First-principles data

Q: What does r²SCAN with HSE06 band edges give for a Zr-on-Si substitution in alpha-Si3N4 (6c Wyckoff site, 4 N neighbors at an average of 1.74 Å, chemical potentials referenced to the elemental phases (Δμ_i = 0)) (remark: not converged with the cell's size; not checked against measurements)?
A: The formation energy with Fermi level in mid gap is 0.59 eV and the most stable charge with Fermi level in mid gap is 0.00 e.

Q: What does r²SCAN with HSE06 band edges give for B on C's site in 4H-SiC [P63mc] (on the 2a site with 4 Si neighbours at a mean 1.89 Å, with the pure elements as reservoirs) (remark: not checked against measurements)?
A: The formation energy with Fermi level in mid gap is 1.84 eV and the most stable charge with Fermi level in mid gap is -1 e.

Q: What does HSE06 give for H in an interstitial position in hexagonal CdS (μ_i = μ_i(pure element) for every species) (remark: not checked against measurements)?
A: The formation energy with Fermi level in mid gap is 0.50 eV, the most stable charge with Fermi level in mid gap is 1 e, the formation energy with Fermi level at valence band top (charge +1) is -0.62 eV and the formation energy with Fermi level at valence band top (charge -1) is 3.71 eV.

Q: What does HSE06 give for a Ta-on-Ge substitution in tetragonal ordered Ge0.25Si0.75 [P-4m2] (ordered structure, atoms exchanged with the bulk elements) (remark: a hybrid suits this metal reservoir poorly; not checked against measurements)?
A: The formation energy with Fermi level in mid gap is 3.48 eV, the most stable charge with Fermi level in mid gap is 0.00 e, the formation energy with Fermi level at valence band top (charge +1) is 3.26 eV, the formation energy with Fermi level at valence band top (charge 0) is 3.48 eV and the formation energy with Fermi level at valence band top (charge -1) is 4.13 eV.

Q: What does HSE06 give for a H-on-O substitution in bixbyite Sc2O3 (μ_i = μ_i(pure element) for every species) (remark: not checked against measurements)?
A: The formation energy with Fermi level in mid gap is 3.87 eV, the most stable charge with Fermi level in mid gap is 1 e, the formation energy with Fermi level at valence band top (charge +1) is 1.02 eV, the formation energy with Fermi level at valence band top (charge 0) is 6.14 eV and the formation energy with Fermi level at valence band top (charge -1) is 11.58 eV.

Task: estimate the HSE06 result for Zn on Y's site in cubic Y2O3 [Ia-3] (on the 24d site with 6 O neighbours at a mean 2.28 Å, with the pure elements as reservoirs) (remark: a hybrid suits this metal reservoir poorly; not checked against measurements).
Answer: formation energy with Fermi level in mid gap 6.87 eV, most stable charge with Fermi level in mid gap -1 e, formation energy with Fermi level at valence band top (charge +2) 6.43 eV, formation energy with Fermi level at valence band top (charge +1) 7.33 eV, formation energy with Fermi level at valence band top (charge -1) 9.70 eV and formation energy with Fermi level at valence band top (charge -3) 20.38 eV

Q: What does rev-vdW-DF2 with HSE06 band edges give for Pd on Si's site in α-quartz SiO2 [P3221] (with the pure elements as reservoirs) (remark: not converged with the cell's size; not checked against measurements)?
A: The formation energy with Fermi level in mid gap is 10.34 eV and the most stable charge with Fermi level in mid gap is -1 e.

Q: What does rev-vdW-DF2 with HSE06 band edges give for H on N's site in Si2CN4 [Aea2] (on the 8b site with 1 C neighbours at a mean 1.21 Å, with the pure elements as reservoirs) (remark: not checked against measurements)?
A: The formation energy with Fermi level in mid gap is 2.25 eV and the most stable charge with Fermi level in mid gap is 0.00 e.

Q: What does r²SCAN with HSE06 band edges give for a Ga-on-Ti substitution in rhombohedral TiBaO3 (μ_i = μ_i(pure element) for every species) (remark: not checked against measurements)?
A: The formation energy with Fermi level in mid gap is 5.11 eV and the most stable charge with Fermi level in mid gap is -1 e.

Task: estimate the HSE06 result for Ti on Al's site in InAl7N8 [Cm] (an ordered alloy, on the 4b site with 4 N neighbours at a mean 1.90 Å, with the pure elements as reservoirs) (remark: a hybrid suits this metal reservoir poorly; not checked against measurements).
Answer: formation energy with Fermi level in mid gap -0.16 eV, most stable charge with Fermi level in mid gap 1 e, formation energy with Fermi level at valence band top (charge +1) -2.44 eV and formation energy with Fermi level at valence band top (charge 0) 0.84 eV

Q: What does r²SCAN with HSE06 band edges give for a Ba-on-Zr substitution in tetragonal ZrO2 [P42/nmc] (μ_i = μ_i(pure element) for every species) (remark: not checked against measurements)?
A: The formation energy with Fermi level in mid gap is 5.82 eV and the most stable charge with Fermi level in mid gap is -2 e.

Q: What does r²SCAN with HSE06 band edges give for a Gd-on-Hf substitution in orthorhombic ordered Hf0.5Zr0.5O2 [Cmmm] (μ_i = μ_i(pure element) for every species) (remark: the guest's 4f shell is frozen; not checked against measurements)?
A: The formation energy with Fermi level in mid gap is 1.36 eV and the most stable charge with Fermi level in mid gap is -1 e.

Q: What does rev-vdW-DF2 with HSE06 band edges give for C on In's site in wurtzite InN [P63mc] (with the pure elements as reservoirs) (remark: an unsure finite-size correction; not checked against measurements)?
A: The formation energy with Fermi level in mid gap is 2.23 eV and the most stable charge with Fermi level in mid gap is 1 e.

Task: estimate the rev-vdW-DF2 with HSE06 band edges result for a C-on-Al substitution in alpha-AlF3 [R-3c] (μ_i = μ_i(pure element) for every species) (remark: not checked against measurements).
Answer: formation energy with Fermi level in mid gap 12.93 eV and most stable charge with Fermi level in mid gap 1 e

Q: What does HSE06 give for F in an interstitial position in A-type La2O3 (μ_i = μ_i(pure element) for every species) (remark: a lower state may be missing; not checked against measurements)?
A: The formation energy with Fermi level in mid gap is -3.14 eV, the most stable charge with Fermi level in mid gap is -1 e and the formation energy with Fermi level at valence band top (charge -1) is -0.50 eV.

Task: estimate the HSE06 result for interstitial F in GeAsSe [Pnna] (with the pure elements as reservoirs) (remark: a lower state may be missing; not checked against measurements).
Answer: formation energy with Fermi level in mid gap -1.57 eV, most stable charge with Fermi level in mid gap 1 e, formation energy with Fermi level at valence band top (charge +1) -2.73 eV and formation energy with Fermi level at valence band top (charge -1) -0.36 eV

Q: What does HSE06 give for W in an interstitial position in monoclinic As2Se3 [C2/m] (μ_i = μ_i(pure element) for every species) (remark: a lower state may be missing; a hybrid suits this metal reservoir poorly; not checked against measurements)?
A: The formation energy with Fermi level in mid gap is 1.35 eV, the most stable charge with Fermi level in mid gap is 4 e, the formation energy with Fermi level at valence band top (charge +4) is -0.69 eV, the formation energy with Fermi level at valence band top (charge +2) is 0.36 eV, the formation energy with Fermi level at valence band top (charge 0) is 1.58 eV and the formation energy with Fermi level at valence band top (charge -2) is 3.54 eV.

Task: estimate the rev-vdW-DF2 with HSE06 band edges result for a Be-on-W substitution in 2H-WS2 (μ_i = μ_i(pure element) for every species) (remark: a lower state may be missing; not checked against measurements).
Answer: formation energy with Fermi level in mid gap 3.96 eV and most stable charge with Fermi level in mid gap -1 e

Task: estimate the r²SCAN+rVV10 with HSE06 band edges result for Sn on S's site in 3R-MoS2 [R3m] (on the 3a site with 3 Mo neighbours at a mean 2.40 Å, with the pure elements as reservoirs) (remark: not converged with the cell's size; not checked against measurements).
Answer: formation energy with Fermi level in mid gap 3.05 eV and most stable charge with Fermi level in mid gap -1 e

Q: What does rev-vdW-DF2 with HSE06 band edges give for Br on O's site in HfO2 [Pca21] (on the 4a site with 3 Hf + 1 O neighbours at a mean 2.21 Å, with the pure elements as reservoirs) (remark: not converged with the cell's size; not checked against measurements)?
A: The formation energy with Fermi level in mid gap is 6.26 eV and the most stable charge with Fermi level in mid gap is 1 e.

Task: estimate the r²SCAN with HSE06 band edges result for La on B's site in zinc-blende BP [F-43m] (with the pure elements as reservoirs) (remark: not converged with the cell's size; not checked against measurements).
Answer: formation energy with Fermi level in mid gap 6.86 eV and most stable charge with Fermi level in mid gap 0.00 e

Task: estimate the r²SCAN with HSE06 band edges result for Cr in an interstitial position in rhombohedral TiZrPb2O6 [R3m] (μ_i = μ_i(pure element) for every species) (remark: a lower state may be missing; not checked against measurements).
Answer: formation energy with Fermi level in mid gap -0.38 eV and most stable charge with Fermi level in mid gap 3 e

Task: estimate the rev-vdW-DF2 with HSE06 band edges result for a Fe-on-Ga substitution in wurtzite GaN [P63mc] (μ_i = μ_i(pure element) for every species) (remark: not checked against measurements).
Answer: formation energy with Fermi level in mid gap 2.02 eV and most stable charge with Fermi level in mid gap 0.00 e

Task: estimate the HSE06 result for a Cu-on-Ge substitution in α-GeTe [R3m] (μ_i = μ_i(pure element) for every species) (remark: not checked against measurements).
Answer: formation energy with Fermi level in mid gap -0.44 eV, most stable charge with Fermi level in mid gap -1 e and formation energy with Fermi level at valence band top (charge -1) -0.07 eV